LaV6Sn6 (#191) by HSE06 hybrid DFT → density of states within about 0.4 eV of the Fermi level 0.384 states/eV per atom
Ti2MoAl5 (#123) by DFT-LDA → density of states within about 0.4 eV of the Fermi level 0.744 states/eV per atom
Ti3Pd5 (#123), Be at the Pd position (next to 2 Pd and 8 Ti), x_Be = 5% by HSE06 hybrid DFT → density of states within about 0.4 eV of the Fermi level 0.462 states/eV per atom
TaW3S3Se5 (#8), neutral Ta self-interstitial, 24-atom simulation cell by optB88-vdW (remark: doubtful: the cells may differ in a second way, such as a distortion that only some of them made, so their differences needn't come from the stated change) → density of states within about 0.4 eV of the Fermi level 0.277 states/eV per atom